Sn on In's site next to interstitial O in InGaZnO4 [P2/m] (with its cations ordered, on the In site with 6 O neighbours at a mean 2.19 Å, net spin 1 μB at charge 0 and 0 μB at charge -1) was studied in r2SCAN (remark: one charge is never the lowest (negative U); it has rearranged away from the named sites; the pair isn't bound at some charges; this method missed its lab check), where its acceptor ionization energy (-/0) equals 1.22 eV and its acceptor level (-/0) below Ec equals 0.57 eV. Within r2SCAN on HSE06 geometries, the Hf-vacancy pair (Hf_Al–Vac_Al) in α-alumina [R-3c] (charge -1, spin 1/2, about C1 symmetry, nucleus: Al with 6 O at 1.83 to 1.96 Å, 1.87 Å from the atom with the most spin) is found to have a ²⁷Al quadrupolar coupling constant of -1.78 MHz and a spin density integrated over the atom's Voronoi cell of -0.007 electrons. the reaction Mo(N(CH3)2)4(g) + 12 HCOOH(g) → Mo(s) + 7 CO2(g) + 10 CO(g) + 12 H2(g) + 3 CH4(g) + 4 NH3(g) was studied in ωB97M(2) with measured sublimation enthalpies (remark: the same calculation in ωB97M-V missed its lab check), where its reaction enthalpy at 298 K equals 1.86 eV. the metathesis reaction IrH(CO)4 + Zn(C2H5)2 → Ir(C2H5)(CO)4 + ZnH(C2H5) in the gas phase was studied in CCSD(T)//ωB97X-D3(BJ) (remark: not checked against measurements), where its ΔH_rxn at 298 K equals 44.8 kJ mol⁻¹. Within r2SCAN+rVV10, the reaction Si-H* + AlMe3 → Si-AlMe2* + CH4 (ligand exchange on a hydrogen-ended surface) on Si(110) with each surface Si atom capped by one hydrogen atom (1.25 nm² supercell) (remark: its k-points omit Γ, so the gap may be too wide) is found to have a lowest unoccupied energy level of the product slab with respect to vacuum, without any gaseous by-product of -3.07 eV. A Zn atom (bonded to 4 O at 1.89 to 2.04 Å) in amorphous Ga-Zn oxide (Ga:Zn = 1:2) (defect-free, quenched sample 6) was studied in r2SCAN with semicore states (remark: such values missed their lab check; a learned potential made the glass), where its nuclear quadrupole coupling constant C_Q of ⁶⁷Zn equals -21.3 MHz. The reaction OH* + MeSO3H → O3SMe* + H2O (surface group's replacement) on hydroxylated anatase TiO2(001), OH_t density = 4.7 nm⁻² (t = terminal) (1.28 nm² surface cell) was studied in RPBE//r2SCAN+rVV10 (remark: not checked against measurements; a higher saddle may lie on the way; the saddle covers only a later part of the step), where its reaction barrier, largest energy increase from a minimum to a saddle equals 0.51 eV, its apparent barrier referenced to separated reactants equals 0.13 eV and its energetic span of the reaction path, desorption included (largest rise from any state to a later one) equals 0.64 eV. Ni(dmap)2 adsorbed on Ni/Si-terminated NiSi(111) precovered with 2.6 H per nm² (1.54 nm² cell, dmap: 1-dimethylamino-2-propoxide) was studied in optB88-vdW//rev-vdW-DF2 (remark: the same calculation in rev-vdW-DF2 missed its lab check on clean surfaces; an adsorbed state may be short-lived), where its change in adsorption energy relative to the clean surface (positive = weaker binding) equals 0.73 eV. Ni at an interstitial site in monoclinic hafnium oxide (total spin moment of 1 μB in the -1 charge state and 0 μB in the -2 charge state) was studied in r2SCAN (remark: one charge is never the lowest (negative U); from an extrapolated curve; such values missed their lab check), where its Franck–Condon shift dFC in charge state -2, from the geometry of charge state -1 equals 1.06 eV. Within RPBE//rev-vdW-DF2, the reaction SiHCl3* → SiCl3* + H* on Si-terminated IrSi(011) (axes b < a < c) precovered with 3.8 PF3 per nm² (1.57 nm² cell) (remark: the reactant is unbound in this method, so this means little) is found to have a forward activation barrier from the adsorbed reactant of 1.38 eV. Within TASK on r2SCAN geometries, MgZnO2 (Pmc21) with Ga on 3.12% of the Zn sites (6.6×10²⁰ cm⁻³) (ordered alloy, periodic array of neutral dopants, at the undoped r2SCAN lattice, no spin-orbit coupling) (remark: the same calculation in HSE06 missed its lab check) is found to have a rigid-band blue shift of the absorption edge of the undoped host at the same electron density of 0.695 eV, an electron optical mass (pristine host, rigid-band model, same carrier concentration) of 0.459 m_0 and a bare plasma frequency ωp of the pristine host under rigid-band n-type doping to the same carrier density of 1.41 eV. polar orthorhombic (Pca21) Hf0.25Zr0.75O2 with Sr on 6.25% of the cation sites and compensating vacancies on 3.12% of the O sites (stress-free, one quasi-random Zr23Hf7Sr2O62 cell, uniform polarization reversal through the tetragonal structure) was studied in HSE06 on r2SCAN+rVV10 geometries (remark: not checked against measurements; the tetragonal structure is distorted; the reversed state isn't stable), where its barrier to reach the tetragonal phase equals 29.9 meV per formula unit. Within r2SCAN+rVV10, initially bare Ru(10-10), after adsorbing 6.5 Cl per nm² (0.92 nm² cell) (remark: r2SCAN+rVV10's magnetism here may be an artefact) is found to have a broken backbonds per supercell of 0. Within r2SCAN, GaP (F-43m) with Ge on 1.56% of the Ga sites (3.9×10²⁰ cm⁻³) (periodic array of neutral dopants, at the undoped r2SCAN lattice) (remark: not checked against measurements) is found to have a mean lattice strain Δa/a on cell relaxation of 0.029 %, a fractional lattice constant change divided by dopant number density of 0.75 Å³ and a theoretical energy gap change attributable purely to doping-induced lattice strain of 0.001 eV. Within r2SCAN, the 11 O atoms (those within 4 Å of the defect) at an O vacancy (charge +2; the missing O was bonded to 3 In; nearest metals In at 1.9 Å, In at 2.0 Å, In at 2.2 Å, In at 3.7 Å and In at 3.9 Å) in amorphous indium zinc oxide with an atomic In:Zn ratio of 5:1 (remark: not checked against measurements; a learned potential made the glass; without the cell's charged background, about 0.2 eV higher per unit of positive charge) is found to have an initial-state ⟨EB(defect) − EB(no defect)⟩ for the O 1s level of the same atoms of 0.10 eV. Within BEEF-vdW on rev-vdW-DF2 geometries, an ordered monolayer of the phosphonic acid C18H39O3P (R-PO(OH)2 → RPO3H* + ½ H2, R = octadecyl) on bare Ni(111) (3.21 molecules per nm², 1 per cell) (remark: not checked against measurements; uncertain by about 0.2 μB) is found to have a change in slab spin moment due to the molecular overlayer (ferromagnetic state) of 0.3 μB per molecule. Within r2SCAN-D4//ωB97X-D3(BJ), the initial complex formed between Ta(CH3O)I4 and CH3OH in the gas phase before protolytic cleavage to Ta(CH3O)2I3 and HI (2S+1 = 1) (remark: not checked against measurements) is found to have a 298 K enthalpy referenced to the isolated reactants of -79.0 kJ mol⁻¹. C on N's site next to a vacancy of N in BN [F-43m] (charge -1, spin 1/2, about Cs symmetry, nucleus: B with 4 N at 1.55 to 1.56 Å, 2.52 Å from the atom with the most spin, mean of 2 alike) was studied in r2SCAN on HSE06 geometries (remark: in a test radical the isotropic part was over 25% off the all-electron value), where its ¹¹B Fermi contact term A_iso equals 12.4 MHz and its ¹¹B anisotropic hyperfine constant b (A∥ = a + 2b) equals 1.31 MHz. Within HSE06, Ga on As's site next to a vacancy of As in zinc-blende GaAs [F-43m] (in its lowest form at each charge) is found to have a change in defect formation energy at -1.5% volumetric strain under hydrostatic deformation, charge state 0 of -54 meV, a ΔEf at -2% biaxial strain in the (001) plane, lowest-energy defect orientation, q = 0 of -160 meV, a ΔE_form (-1% strain, uniaxial stress ∥ [110], q = 0, most stable orientation) of -106 meV and a ΔE_form (+1% strain, uniaxial stress ∥ [110], q = 0, most stable orientation) of -56 meV. Within r2SCAN, interstitial Fe diffusion in TaN (tantalum nitride) [P-6m2] is found to have a QTAIM (Bader) net atomic charge of Fe at the saddle point of -0.41 e, a transition-state iron magnetic moment of 1.50 μ_B, a relaxation volume at the saddle point of 19.7 Å³, a closest Fe-N contact in the saddle-point configuration of 1.86 Å and a closest Fe-Ta contact in the saddle-point configuration of 2.25 Å. the gas-phase dissociative ionization e⁻ + Y(SMe)3 → Y(SMe)2 + SMe⁺ (rearranged) + 2 e⁻ was studied in PBE0-D3(BJ)//ωB97X-D3(BJ) (remark: not checked against measurements), where its thermochemical threshold at 0 K equals 11.81 eV. Within HSE06 on r2SCAN geometries, an In atom (neighbours O at 2.14, 2.14, 2.15, 2.21 and 2.29 Å; nearest metal Ga at 3.20 Å; 3.0 Å from the defect) at an O vacancy holding one H (charge 0; as H on metal; the missing O was bonded to 1 In and 2 Ga; nearest metals Ga at 1.7 Å, In at 2.1 Å, Ga at 2.4 Å, In at 3.0 Å and Ga at 3.6 Å) in amorphous indium gallium oxide with an atomic In:Ga ratio of 1:2 (remark: not checked against measurements; a learned potential made the glass; it may ionize in a larger cell; this method's Ga and In couplings were 30 to 70% too small in two measured radicals; the isotropic part lacks core polarization; this form is never the stable one in HSE06) is found to have an isotropic part of the ¹¹⁵In hyperfine tensor of 692 MHz, a principal hyperfine parameter Aii of ¹¹⁵In (smallest in magnitude) of 671 MHz, a principal value of A(¹¹⁵In) with the second-largest magnitude of 673 MHz and a largest-magnitude eigenvalue of the In-115 hyperfine matrix of 730 MHz. Within r2SCAN with HSE06 band edges, Au on Zr's site in ZrSiO4 [I41/amd] (in the growth that favours it most, with chemical potentials relative to the elements of 0 eV for Au and -9.29 eV for Zr) (remark: not checked against measurements) is found to have a charge-state -3 formation energy (EF at the VB maximum) of 15.21 eV and a formation energy (EF = Eg/2) of 3.96 eV. An H atom (neighbours Ga at 1.59 Å (which has 4 O); nearest O at 2.64 and 2.69 Å) at an O vacancy holding one H (charge +1; as H on metal; the missing O was bonded to 1 In and 2 Ga; nearest metals Ga at 1.8 Å, In at 2.3 Å, Zn at 2.8 Å, Zn at 2.8 Å and Zn at 3.1 Å) in a-InGaZnO (In:Ga:Zn = 1:2:1) was studied in LAK on r2SCAN geometries (remark: such values missed their lab check, which had only other elements; a learned potential made the glass), where its electric quadrupole coupling constant C_Q of the ²H nucleus equals 0.069 MHz and its ηQ equals 0.15.